| compound | symmetry | method | bulk modulus [GPa] |
|---|---|---|---|
| Cr₃Co₃B₄ | #38 | r²SCAN | 223 |
| HfZrCo₂Sb₂ | #6 | r²SCAN | 149 |